Within HSE06, a Pd-for-Sn substitution (PdSn) in rutile SnO2 (charge -1, spin 1/2, about C2h symmetry, nucleus: Sn with 6 O at 1.99 to 2.08 Å, 3.72 Å from the atom with the most spin, mean of 2 alike) (remark: rough, as it's sensitive to the k-mesh; the isotropic part lacks core polarization) is found to have an isotropic ¹¹⁹Sn hyperfine coupling a of -55.8 MHz and an axial ¹¹⁹Sn hyperfine coupling b (A∥ = a + 2b) of -5.39 MHz.